crystal  case  theory  remark  result
Ag_Mo defect in a free-standing 2H-MoSe2 monolayer  -  HSE06  such sites, shapes and spins missed their lab check  net spin moment (charge +1) 4 μB; distance from the Ag atom to its nearest neighbour, Se (charge +1) 2.62 Å; Bader charge of the Ag atom (charge +1) 0.28 e; net spin moment (charge 0) 5 μB; distance from the Ag atom to its nearest neighbour, Se (charge 0) 2.64 Å; Bader charge of the Ag atom (charge 0) 0.31 e
interstitial H in the near-interface region of the Si3N4/GaN(1-100) system  2.2 Å into the GaN from interface 2, bonded to 1 N at charge +1, bonded to 3 Ga at charge -1  HSE06  one site in one model; its rebonding leaves an atom further out short of a bond; the defect moves or rebonds away from this site; the H stays a proton, with its electrons on the stack's own atoms  net spin moment (charge state 0) 1 μB; length of the H atom's shortest bond, to N (charge state 0) 1.018 Å; intrinsic atomic orbital (IAO) charge of the H atom (charge state 0) 0.27 e; largest Hirshfeld spin of one atom, on Ga (charge state 0) 0.40 μB
In_Hf defect near the interface between amorphous HfO2 and the amorphous InGaZnO4 beneath it  0.4 Å into the amorphous HfO2 from interface 1, at a site bonded to 6 O  HSE06  one site in one model  net spin moment (charge state +1) 0.00 μB; length of the In atom's shortest bond, to O (charge state +1) 1.980 Å; intrinsic atomic orbital (IAO) charge of the In atom (charge state +1) 1.14 e
interstitial H in the near-interface region of the Al2O3/In-terminated InP(001) system  6.1 Å into the InP from interface 2, the lower cation-terminated (001) face of InP against Al2O3, bonded to 1 P at charge +1, bonded to 1 In at charge -1  HSE06  one site in one model; its depth differs with its charge  net spin moment (charge state -1) 0.00 μB; length of the H atom's shortest bond, to In (charge state -1) 2.033 Å; intrinsic atomic orbital (IAO) charge of the H atom (charge state -1) -0.27 e
substitutional N_Si near the interface of SiO2 with an Si(001) substrate  1.4 Å into the Si from interface 2, at a site bonded to 4 Si  HSE06  one site in one model  net spin moment (charge state 0) 1 μB; length of the N atom's shortest bond, to Si (charge state 0) 1.806 Å; intrinsic atomic orbital (IAO) charge of the N atom (charge state 0) -1.03 e; largest Hirshfeld spin of one atom, on Si (charge state 0) 0.51 μB
As vacancy in the interfacial region of pseudomorphic In0.5Al0.5As on In0.5Ga0.5As(001)  8.1 Å into the In0.5Al0.5As from interface 2, at a site bonded to 2 Al + 2 In  HSE06  one site in one model  net spin moment (charge state -1) 0.00 μB; shortest distance across the vacancy, Al-In (charge state -1) 2.93 Å
near-interface Al_Si in SiO2/4H-SiC (polar faces)  1.4 Å into the 4H-SiC from interface 2, the C face, (000-1), of 4H-SiC against SiO2, at a site bonded to 4 C  HSE06  one site in one model  net spin moment (charge state 0) 1 μB; length of the Al atom's shortest bond, to C (charge state 0) 1.940 Å; intrinsic atomic orbital (IAO) charge of the Al atom (charge state 0) 0.83 e; largest Hirshfeld spin of one atom, on C (charge state 0) 0.34 μB
Ga on As's site near the interface of Al2O3 on In0.5Ga0.5As(110)  5.1 Å into the In0.5Ga0.5As from interface 1, the upper (110) face of In0.5Ga0.5As against Al2O3, at a site bonded to 2 Ga + 2 In  HSE06  one site in one model  net spin moment (charge state 0) 0.00 μB; length of the Ga atom's shortest bond, to Ga (charge state 0) 2.413 Å; intrinsic atomic orbital (IAO) charge of the Ga atom (charge state 0) -0.19 e
interstitial O near the interface of SiO2 on the polar faces of GaN  0.2 Å into the GaN from interface 1, the Ga face, (0001), of GaN against SiO2, bonded to 2 Ga + 1 N at charge +2, bonded to 3 Ga at charge -2  HSE06  one site in one model  net spin moment (charge state -1) 1 μB; length of the O atom's shortest bond, to Ga (charge state -1) 1.897 Å; intrinsic atomic orbital (IAO) charge of the O atom (charge state -1) -0.48 e; largest Hirshfeld spin of one atom, on O (charge state -1) 0.71 μB
an O vacancy near the interface of orthorhombic Hf0.5Zr0.5O2(100) on amorphous Al2O3  0.8 Å into the orthorhombic Hf0.5Zr0.5O2 from interface 1, at a site bonded to 1 Al + 1 Hf + 1 Zr  HSE06  one site in one model  net spin moment (charge state 0) 0.00 μB; shortest distance across the vacancy, Al-Hf (charge state 0) 2.91 Å
isolated Au adatom on 2% biaxially compressed free-standing monolayer 2H-WSe2  -  HSE06  such sites, shapes and spins missed their lab check  net spin moment (charge +1) 0.0 μB; distance from the Au atom to its nearest neighbour, Se (charge +1) 2.72 Å; height of the Au atom above the sheet's outer atomic plane (charge +1) 1.99 Å; Bader charge of the Au atom (charge +1) 0.25 e; net spin moment (charge 0) 1 μB; distance from the Au atom to its nearest neighbour, Se (charge 0) 2.62 Å
Sn on Ga's site near the interface of amorphous Al2O3 on amorphous InGaZnO4  2.5 Å into the amorphous InGaZnO4 from interface 2, at a site bonded to 4 O  HSE06  one site in one model  net spin moment (charge state +1) 0.00 μB; length of the Sn atom's shortest bond, to O (charge state +1) 1.923 Å; intrinsic atomic orbital (IAO) charge of the Sn atom (charge state +1) 1.67 e